Computed values

With r²SCAN, we obtain for Rh2NiGe (Fmmm) a mean spins with what they induce (Ni) of 0.70 μB. With r2SCAN+rVV10, we obtain for CsCrP₂Se₄S₃ (C2) a mean spins with what they induce (Cr) of 3 μB. With r²SCAN, we obtain for Rb₂NaCu₂Cl₆ (C2/m) a mean spins with what they induce (Cu) of 0.50 μB. With r²SCAN, we obtain for ScCo₂RhC (P4/mmm) (remark: With all its spins parallel, the crystal lies 39 meV per spin above this order in r2SCAN, which is far more than in the model. So its spins don't follow the model, and none of these values can be relied on) a mean spins with what they induce (Co) of 1.08 μB. Calculations on Ba₂YFeO₅ (Cmc2₁) with r²SCAN yield a mean spins with what they induce (Fe) of 4.84 μB. Calculations on NiAs-type VP with r²SCAN yield a mean spins with what they induce (V) of 1.15 μB. Calculations on ordered K₂.₇₅Li₀.₂₅MnO₄ (I4̄2m) with r2SCAN+U yield a mean spins with what they induce (Mn) of 2 μB. With r²SCAN, we obtain for Ca₂LuRuO₆ (P2₁/c) a mean spins with what they induce (Ru) of 2.93 μB. Calculations on Mn(O2)F4 (P-1) with r²SCAN yield a mean spins with what they induce (Mn) of 4.98 μB. With r2SCAN+U+rVV10, we obtain for Cu(OH)F (P2₁/c) a mean spins with what they induce (Cu) of 1 μB. With r²SCAN, we obtain for K₃FeO₂ (P4₁2₁2) a mean spins with what they induce (Fe) of 3 μB. With r²SCAN, we obtain for NiRhIO₆ (P3̄1c) a mean spins with what they induce (Ni) of 2 μB. With r²SCAN, we obtain for MoFe₄Al₃ (P4/mmm) (remark: With all its spins parallel, the crystal lies 65 meV per spin above this order in r2SCAN, which is far less than in the model. So its spins don't follow the model, and none of these values can be relied on) a mean spins with what they induce (Fe) of 1.92 μB. With r²SCAN, we obtain for Ba₃BiO₆ (R3̄) a mean spins with what they induce (O) of 0.17 μB. Calculations on CrIr₂Zn₂ (I4/mmm) with r²SCAN yield a mean spins with what they induce (Cr) of 2.27 μB. Calculations on MnGa₂Se₃S (P1) with r²SCAN yield a mean spins with what they induce (Mn) of 5 μB. Calculations on ZnMnP₂O₇ (P1̄) with r2SCAN+U yield a mean spins with what they induce (Mn) of 5 μB. With r²SCAN, we obtain for pyrite-type MnS₂ a mean spins with what they induce (Mn) of 4.85 μB. With r²SCAN, we obtain for Li6FeN4 (P42/nmc) a mean spins with what they induce (Fe) of 2 μB. With r²SCAN, we obtain for SrNbSi₂O₇ (C2) a mean spins with what they induce (Nb) of 1 μB. With r²SCAN, we obtain for LiRa₂Fe₂N₃ (C2/c) a mean spins with what they induce (Fe) of 3.03 μB. Calculations on Ba₂MnTiO₆ (Fm3̄m) with r2SCAN+U yield a mean spins with what they induce (Mn) of 3 μB. With r2SCAN+U, we obtain for KFe(HPO3)2 (P63mc) a mean spins with what they induce (Fe) of 5 μB. Calculations on CaY2MoO6 (P1) with r2SCAN+U (remark: Some of its fitted couplings may be false, so none of these values can be relied on) yield a mean spins with what they induce (Mo) of 2 μB.